First-principles data

DFT-PBEsol predicts that the point defect Zr_Sc (site 2 of 2) in ScInGaN3 (P3m1) (1/6 substitution) has a calculated maximum bandgap in the neighbourhood of the Fermi energy of 0.677 eV and a calculated HOMO-LUMO gap of 0.000 eV.
DFT (r2SCAN) gives the Ta4Ga2N (100) surface (Pbam) (3.6-Å-thick slab) a surface energy γ of 2.61 J/m2.
OFR2 predicts that Y5AgCu2 (I4/mcm) has a N(E) within ~0.4 eV of EF of 1.197 states/eV per atom.
vdW-DF2 predicts that the point defect Al_Pt in PtAg3 (Pm-3m) (1/8 substitution) (remark: doubtful: it includes the strain energy of another functional's geometry) has a ΔE_sub of -0.20 eV.
DFT (r2SCAN) gives the point defect Ag_In in InN (1/18 substitution) an a of 3.552 Å, a c-axis lattice parameter of 5.722 Å, a doped-site bond distance d_avg, averaged over the 4 nearest neighbours of 2.235 Å and a change in average atomic volume of 0.262 %.
DFT-PBEsol predicts that Ti2Pt6CuAg3 (Cm) has a speed of sound (longitudinal, polycrystalline) of 4.551 km s⁻¹, a transverse acoustic velocity vT in polycrystalline form of 2.285 km s⁻¹ and a θD^el of 309.6 K.
DFT-PBEsol gives MgPb3S3Se (Cm) (remark: without LO-TO splitting) a maximum zone-center phonon frequency (no LO-TO splitting) of 237 cm-1.
DFT (LDA) gives the CrAs2 (100) surface (C2/m) (15.3-Å-thick slab) a net spin moment of 0.11 μB/atom.
DFT (r2SCAN) predicts that the point defect Sb_As in H2CuFe2As2O10 (P-1) (1/4 substitution) (remark: not the ground state) has a total magnetic moment per cell of 22 Bohr magnetons and a largest local spin magnetic moment μ_spin of 4.048 Bohr magnetons.
DFT-PBEsol gives the point defect Ge_Si in SrPdAuSi2 (I-4m2) (1/10 substitution) a N(E) within ~0.4 eV of EF of 0.434 states/eV per atom.
DFT (r2SCAN) predicts that Sc substituting for Ca in rock-salt CaO (Fm-3m) (12.5% Sc) has an a of 4.738 Å, a doped-site bond distance d_avg, averaged over the 6 nearest neighbours of 2.262 Å and a change in average atomic volume of -3.490 %.
hybrid DFT (HSE06) gives the ordered AlP0.4As0.6 (100) surface (C2) (17.7-Å-thick slab) a calculated electronic band gap of 0.93 eV.
DFT-PBEsol gives the Hf5TaFe4 (110) surface (P4/mmm) (6.6-Å-thick slab) a mean nearest-neighbor separation of 2.625 Å, a vertical distance between the film's topmost and bottommost nuclei of 4.446 Å and a minimum distance between any two atoms of 2.493 Å.
hybrid DFT (HSE06) gives ordered Mg0.75Cd0.25O (Pmn21) a calculated maximum bandgap in the neighbourhood of the Fermi energy of 3.739 eV and a calculated HOMO-LUMO gap of 3.739 eV.
DFT-PBEsol gives the neutral point defect Co_Ni (next to 4 Co and 8 Ni) in CoNi6Cu (P4/mmm) (cell size N_atoms = 32) a N(E) within ~0.4 eV of EF of 1.229 states/eV per atom, a spin polarization near the Fermi level of -61.40 %, a total magnetic moment per cell of 21.98 Bohr magnetons and a largest local spin magnetic moment μ_spin of 1.762 Bohr magnetons.
PET-OMAD-S (machine-learned potential) gives the neutral point defect Va_Pd (site 1 of 5) in Pd14InSb (P4/mmm) (32-atom cell, chemical potentials of the pure elements) an E_form of 1.50 eV.